Calculated properties

1. TaNi (space group Cmcm, orthorhombic): PET-OMat-S (machine-learned potential) Voigt–Reuss–Hill shear modulus 40.92 GPa, Young's modulus (Voigt–Reuss–Hill average) 114.8 GPa, Poisson's ratio from the Hill-averaged bulk and shear moduli 0.403, polycrystalline longitudinal elastic wave velocity vl 4.285 km/s, speed of sound (shear waves, polycrystal) 1.729 km/s, θD from the mean sound velocity 238.9 K
2. Sb2B3P4As (space group R3m, rhombohedral), in the Al2B3P4As lattice: PET-MAD-S 1.6 (machine-learned potential) frequency of the lowest Γ-point optical mode (negative values denote imaginary frequencies) -81.74 cm-1
3. CaAu4P2 (space group R-3m, rhombohedral): AM05 density of states N(E) averaged over approximately EF ± 0.2 eV 0.166 states/eV per atom
4. VNi (space group P2/m, monoclinic): vdW-DF3-opt1 computed energy gap 0.00 eV
5. SrMgTaPt2 (space group I-4m2): PBEsol density of states N(E) averaged over approximately EF ± 0.2 eV 1.012 states/eV per atom, Voigt–Reuss–Hill shear modulus 25.29 GPa, Young's modulus (Voigt–Reuss–Hill average) 70.42 GPa, c11 122.9 GPa, c12 98.67 GPa, c13 98.36 GPa
6. CuPdIn (space group C2/m, monoclinic), in the PtPdIn lattice: HSE06 computed energy gap 0.00 eV
7. V2Ru3Zn (space group P4/mmm), -0.8% uniaxial strain along [001]: HSE06 E_strain 0.809 meV atom⁻¹, tension-positive uniaxial stress -2.326 GPa
8. Ba2CN2F2 (space group P-3m1): revTPSS atomic volume 20.2 Å3/atom